Computed values

Compound, Symmetry, System, Functional, Remark, Result
Sr2Cu2CoO2S2, I4/mmm, "(103) surface, ending in half a plane of OS2 over Cu, from the bulk band edges", r²SCAN, -, electron affinity (EA) 3.00 eV
cubic Ti3Zn2O8, -, Ti on the Zn site (Ti_Zn), HSE06, further charges may be stable, (2+/+) charge transition level above the VBM 3.87 eV; (2+/+) charge transition level below the CBM 0.54 eV
rhombohedral Ru3Ti2As2, R3m, "Se-for-As substitution (Se_As), under growth conditions most conducive to the defect, on the 3a site at (0, 0, 0.74)", r²SCAN with HSE06 band edges, further charges may be stable, midgap formation energy 1.48 eV
tetragonal BiF5, I4/m, "F monovacancy (V_F), Wyckoff position 8h (0.1, 0.3, 0), chemical potentials set by the host's decomposition phases", r²SCAN+rVV10 with HSE06 band edges, -, formation energy at the VBM for charge state +1 -1.35 eV